vdW-DF-C09 gives tetragonal ZnSn2CaO4 in No. 107 (biaxially strained by -2% in the (001) plane) a calculated E_gap of 1.57 eV.